In(NO3)3 [R-3c] by HSE06 → calculated least direct gap 5.30 eV, density 2.16 g/cm³, energy above competing phases -31 meV/atom
defect chalcopyrite HgGa2Se4 [I-4] by HSE06 → calculated least direct gap 1.90 eV, calculated band gap with spin-orbit coupling 1.75 eV; vs observed: smallest direct gap = 1.95 eV (thiogallate, 300 K, optical), band gap = 1.95 eV (defect chalcopyrite, 298 K)
NaMn3CrSe5 [Ama2] by HSE06 → calculated least direct gap 1.45 eV, density 5.17 g/cm³
Cs6Ba2CaI12 [R-3, #148] by HSE06 → calculated least direct gap 4.72 eV